NaCl2 (sodium chloride) (space group I4/mmm) by r2SCAN (remark: without LO-TO splitting) => highest zone-center phonon frequency 468 cm-1
ordered Ta0.25Nb0.75PO (space group Cm) by PBEsol (remark: without LO-TO splitting) => highest zone-center phonon frequency 774 cm-1